tetragonal silver gallium sulfide, [110] axis strained by +2.4%, remaining dimensions unchanged; DD-r²SCANH; computed band gap: 2.56 eV [experiment: unstrained AgGaS2 (I-42d): band gap 2.73 eV]
orthorhombic Mg3CdO4 (Cmmm); LDA (remark: doubtful: it includes the strain energy of another functional's geometry); energy of formation: -2.54 eV per atom